cubic KNbO<sub>3</sub>, (001)-plane biaxial strain: +1.5% | GW (G0W0@PBEsol) | calculated smallest valence-to-conduction band gap at the same k-point: 3.191 eV
cubic FePtNi<sub>6</sub> (No. 225), (111) plane strained biaxially by +2%, remaining dimensions unchanged | EAM (force field) | energy relative to the unstrained structure: 11.97 meV/atom | direction-averaged in-plane stress σ<sub>ip</sub> (positive for tension): 8.127 GPa
6H-SiC (No. 186), initial symmetry P63mc, configuration 2 | DFT (r2SCAN) | ΔH<sub>f</sub>: -0.4 eV per atom [measured: formation enthalpy = -0.338 eV/atom (6H, 298 K)]
monoclinic Al<sub>2</sub>SnWO<sub>8</sub> (No. 8) | PET-MAD-S 1.6 (machine-learned potential) (remark: without LO-TO splitting) | highest Γ-point phonon frequency: 1007 cm⁻¹